Compound	Space group	Method	Remark	Result
K2PtS2	Cmc2_1, no. 36	GGA-PBEsol	-	electron effective mass 0.71 m_e
Cs2Mg2Si2O7	P-31m, no. 162	MACE-MPA-0 (machine-learned potential)	-	G_Hill 54.29 GPa; E_VRH 138.0 GPa; elastic stiffness constant C11 176.8 GPa; elastic stiffness constant C12 66.22 GPa; elastic stiffness constant C13 41.07 GPa; elastic stiffness constant C33 257.4 GPa
Rb2AgNbO4	I-42m, no. 121	SevenNet-l3i5+D3(BJ) (machine-learned potential)	without LO-TO splitting	maximum zone-center phonon frequency (no LO-TO splitting) 776 1/cm
CdZrZnSn	Pmmm	PET-MAD-S 1.6 (machine-learned potential)	-	atomic volume 20 A^3/atom